According to DFT (PBEsol), CsRbSn2Bi2 (Cm) has an energy of mixing ΔE_mix (reference states: CsSnBi and RbSnBi, both in space group P63mc) of 0.617 meV/atom.